DFT results

formula	space group	case	method	ΔHf (EF = E_VBM + Eg/2) [eV]
CsK2Sb	Fm-3m	Ba on K's site, in the growth that favours it most	r²SCAN+rVV10 with HSE06 band edges	0.09